formula	symmetry	theory	result
KAsS2	P-3m1	LDA	lowest optical phonon at the zone centre (negative if imaginary) 62.53 cm⁻¹
F₆VZn	P312	r²SCAN+rVV10	net moment 0.12 μB/atom